monoclinic Al3As6Ga2In in Pm by LDA → mean electron mass 0.05 electron masses